Simulation summary

Within PET-OMat-S (machine-learned potential), TiVO4 (space group Cmmm) (-2.4% biaxial strain in the (100) plane) is found to have a strain energy E_s of 21.95 meV atom⁻¹ and a direction-averaged in-plane stress σ_ip (positive for tension) of -14.69 GPa.
TlSe-type TlInTe2 (space group I4/mcm) (+2% biaxial strain in the (110) plane) was studied in CHGNet 0.3.0 (machine-learned potential), where its strain energy E_s equals 1.017 meV atom⁻¹ and its direction-averaged in-plane stress σ_ip (positive for tension) equals 0.238 GPa.
Sr2Y2CP2 (space group No. 187) (+3% uniaxial deformation along [1-100]) was studied in PET-MAD-S 1.6 (machine-learned potential), where its strain energy E_s equals 5.278 meV atom⁻¹ and its σ (uniaxial, tension positive) equals 2.113 GPa.
Within MACE-MPA-0 (machine-learned potential), BaAu2PbO4 (space group C2/m) (+0.75% biaxial strain in the (001) plane) is found to have a strain energy E_s of 0.342 meV atom⁻¹ and a direction-averaged in-plane stress σ_ip (positive for tension) of 0.316 GPa.
WMoS2Se2 (space group No. 156) (+1% isotropic strain within the (0001) plane) was studied in CHGNet 0.3.0+D3(BJ) (machine-learned potential), where its strain energy E_s equals 2.343 meV atom⁻¹ and its direction-averaged in-plane stress σ_ip (positive for tension) equals 2.001 GPa.
Within PET-OMAD-S (machine-learned potential), MgZn5O6 (space group No. 164) (-3% uniaxial deformation along [11-20]) is found to have a strain energy E_s of 6.582 meV atom⁻¹ and a σ (uniaxial, tension positive) of -7.434 GPa.
Within PET-MAD-S 1.6+D3(BJ) (machine-learned potential), TiSn3S6Se2 (space group No. 8) (+2.4% (001) biaxial strain, out-of-plane dimension fixed) is found to have a strain energy E_s of 9.177 meV atom⁻¹ and a direction-averaged in-plane stress σ_ip (positive for tension) of 2.523 GPa.
ordered Cd0.5Zn0.5O (space group No. 156) (+0.75% isotropic strain within the (0001) plane) was studied in DFT (PBE), where its strain energy E_s equals 0.628 meV atom⁻¹ and its direction-averaged in-plane stress σ_ip (positive for tension) equals 1.020 GPa.
Within rVV10, GeBi2Sb2Se7 (space group No. 156) (+1% (0001) biaxial strain, out-of-plane dimension fixed) is found to have a strain energy E_s of 1.899 meV atom⁻¹ and a direction-averaged in-plane stress σ_ip (positive for tension) of 1.058 GPa.
Within DFT (PBE), GeSi5C6 (space group No. 156) (-3% isotropic strain within the (0001) plane) is found to have a strain energy E_s of 36.12 meV atom⁻¹ and a direction-averaged in-plane stress σ_ip (positive for tension) of -18.95 GPa.
A nanosheet of PbZnTe2 (strained +0.5% along both in-plane axes) was studied in DFT (PBE), where its strain energy E_s equals 0.342 meV atom⁻¹ and its average in-plane stress σ_2D (+ tensile, − compressive) equals 0.305 N/m.
Within DFT (PBEsol), MoW2O9 (space group No. 65) (-1.5% uniaxial deformation along [001]) is found to have a strain energy E_s of 6.347 meV atom⁻¹ and a σ (uniaxial, tension positive) of -9.229 GPa.
A sheet of HfZrS4 (+3.6% uniaxial strain along a shortest lattice vector) was studied in CHGNet 0.3.0 (machine-learned potential), where its strain energy E_s equals 5.913 meV atom⁻¹ and its uniaxial membrane stress (negative in compression) equals 1.398 N/m.
Within MACE-MPA-0+D3(BJ) (machine-learned potential), Lu2TaNbO8 (space group P2) (-0.75% uniaxial strain along [100]) is found to have a strain energy E_s of 0.581 meV atom⁻¹ and a σ (uniaxial, tension positive) of -2.096 GPa.
orthorhombic BaCl2 (space group Pnma) (+1.5% biaxial strain in the (100) plane, other dimensions held) was studied in DFT (PBEsol), where its strain energy E_s equals 2.739 meV atom⁻¹ and its direction-averaged in-plane stress σ_ip (positive for tension) equals 1.036 GPa.
beta-BiI (+1.2% isotropic strain within the (100) plane) was studied in r²SCAN+D3(BJ), where its strain energy E_s equals 1.169 meV atom⁻¹ and its direction-averaged in-plane stress σ_ip (positive for tension) equals 0.380 GPa.